DFT results

Ca3ErSc7ThO16 (space group P21), (011) surface by r2SCAN => surface energy 1.22 J/m²